Simulation summary

| Formula | Case | Functional | Remark | Quadrupole coupling C_Q of ¹¹⁵In [MHz] |
|---|---|---|---|---|
| a-In–Ga–Zn–O with cation ratio In:Ga:Zn = 5:1:6 | In atom (bonded to 7 O; 3.89 Å from the defect) at an O vacancy holding two H (charge 0; as two H on metals; the missing O was bonded to 1 In and 3 Zn; nearest metals Zn at 1.9 Å, Zn at 1.9 Å, In at 2.1 Å, Zn at 2.2 Å and In at 3.6 Å) | HSE06 on r2SCAN geometries | such values missed their lab check, which had only other elements; a learned potential made the glass | 237 |
| a-In–Ga–Zn–O with cation ratio In:Ga:Zn = 4:1:1 | In atom (bonded to 5 O; 2.60 Å from the defect) at interstitial H (charge +1; as a hydroxyl; nearest metals In at 2.6 Å, In at 2.6 Å, In at 2.7 Å, In at 3.2 Å and In at 3.5 Å) | HSE06 on r2SCAN geometries | such values missed their lab check, which had only other elements; a learned potential made the glass; the structure isn't a minimum in HSE06 | -266 |
| InGaZnO$_{4}$ (amorphous) | In atom (bonded to 4 O at 2.06 to 2.10 Å), defect-free, melt-quenched sample 7 | HSE06 on r2SCAN geometries | such values missed their lab check, which had only other elements; a learned potential made the glass; the sign means little, as η is near 1 | 191 |
| a-In–Ga–Zn–O with cation ratio In:Ga:Zn = 2:1:1 | In atom (bonded to 6 O; 2.79 Å from the defect) at interstitial H (charge +1; as a hydroxyl; nearest metals In at 2.7 Å, In at 2.7 Å, In at 2.8 Å, In at 3.2 Å and Ga at 3.4 Å) | LAK on r2SCAN geometries | such values missed their lab check, which had only other elements; a learned potential made the glass | -125 |